First-principles data

HSE06 hybrid DFT gives the (101) surface of Fe3YBa2O8 (space group P4/mmm, no. 123) (outermost layer O, subsurface BaFe, from the bulk band edges) an electron affinity χ of 2.0 eV.
r2SCAN meta-GGA gives the (10-11) surface of In2Ti6N (space group P-3m1, no. 164) (outermost layer 2 Ti, subsurface In) a μ_loc (topmost Ti atoms) of 0.74 Bohr magnetons.
r2SCAN meta-GGA predicts that the (001) surface of Co2P (space group Pnma) (ending in Co over P) has an E_vac − EF of 4.7 eV.
r2SCAN with HSE06 band edges gives antisite zirconium on the strontium sublattice (ZrSr) in ZrSr6O8 (space group Fm-3m, no. 225) (in the growth that favours it most) (remark: further charges may be stable) a defect formation energy at the valence band maximum (q = +2) of -6.84 eV.
r2SCAN+U gives the (112) surface of triclinic perovskite NiBiO3 (outermost layer O, subsurface O and 2 O) a calculated energy gap at the surface of 0.89 eV.
HSE06 hybrid DFT gives the (100) surface of IrBiBa2O6 (space group P-1, no. 2) (outermost layer a half layer of Bi, subsurface O, from the bulk band edges) an ionization potential of 3.7 eV.
r2SCAN+rVV10 gives CuCa2Si (space group R3m, no. 160) a volume magnetization μ0M of 0.026 T and a spin polarization at the Fermi level of 0.0 %.
r2SCAN+rVV10 with HSE06 band edges gives a silicon-for-phosphorus substitution (SiP) in NaP15 (space group P-1, no. 2) (site 2i at 0.34 0.69 0.93) (remark: further charges may be stable) a ZPL energy for electron capture by the 0 charge state of 1.11 eV, a relaxation energy E_rel (electron capture, initial charge 0) of 0.26 eV, a mean phonon energy of the q → q − 1 electron-capture transition with q = 0 of 26 meV, a lower bound on the HR factor for electron capture at charge 0 of 10.2, a classical energy barrier to non-radiative electron capture by the defect in charge state 0 of 0.69 eV and a PL peak position for radiative electron capture by the 0 charge state of 0.85 eV.
HSE06 hybrid DFT predicts that the (112) surface of BiSrS2F (space group P4/nmm, no. 129) (outermost layer SrS, subsurface Bi, from the bulk band edges) has an electron affinity χ of 3.7 eV.
r2SCAN with HSE06 band edges predicts that a manganese-for-zinc substitution (MnZn) in ZnCd3O4 (space group Pmn21, no. 31) (in the growth that favours it most) (remark: further charges may be stable; Its formation energy is below zero at every Fermi level, so either the crystal takes up this defect in bulk, or a competing phase that would limit it isn't listed) has a defect formation energy at the valence band maximum (q = +3) of -2.98 eV, a defect formation energy at the valence band maximum (q = +2) of -2.45 eV and a defect formation energy at the valence band maximum (q = +1) of -1.45 eV.
r2SCAN meta-GGA predicts that the (20-1) surface of CoFeY2Ge2C (space group Cm, no. 8) (outermost layer Ge, subsurface Fe and, on the other side, outermost layer Ge, subsurface Co) has a surface energy γ̄ (mean of top and bottom surfaces) of 1.56 J/m2 and a mean direction-averaged surface stress (tensile positive) of 0.9 N/m.
r2SCAN+rVV10 with HSE06 band edges gives N on O's site in alpha-MoO3 (space group Pnma) (site 4c at 0.23 0.25 0.03) (remark: further charges may be stable) an unpaired-spin count for q = +3 of 0.00, an unpaired-spin count for q = +2 of 1, an unpaired-spin count for q = +1 of 0.00 and an unpaired-spin count for q = -1 of 0.00.
r2SCAN meta-GGA predicts that the (10-11) surface of CuGePSe (space group R3m, no. 160) (outermost layer a half layer of Cu, subsurface P) has an E_vac − EF of 5.7 eV.
HSE06 hybrid DFT gives boron hopping between interstitial positions in zircon-type ZrSiO4 (space group I41/amd, no. 141) (singly negative) a migration barrier for 3D diffusion of 1.27 eV.
HSE06 hybrid DFT predicts that the (11-1) surface of bismite (Bi2O3) (outermost layer O, subsurface Bi, Bi, O and BiO2, from the bulk band edges) has an ionization potential of 5.6 eV.
r2SCAN meta-GGA gives the (111) surface of half-Heusler PtYbSb (outermost layer Sb, subsurface Pt and, on the other side, outermost layer Yb, subsurface Pt) a surface energy γ̄ (mean of top and bottom surfaces) of 1.20 J/m2 and a mean direction-averaged surface stress (tensile positive) of 0.2 N/m.